{"formula": "alpha-cristobalite SiO₂ (101) surface carrying 4.9 × 10¹⁴ single silanols/cm²", "case": "band of the Si-O stretch of OH bonded to Hf and Si (mixed with the torsion of OH bonded to Si; 2 modes per cell) at the reacting site before the step Hf-O-H* + ZrCl4 → Hf-O-ZrCl3* + HCl (earlier: HfCl4 binds at O-H and loses Cl as HCl, then H2O replaces the grafted group's Cl with OH, releasing HCl (three times)), 1.6 nm² surface cell", "xc": "rev-vdW-DF2", "avg. bond length (stretching bonds) [Å]": 1.682}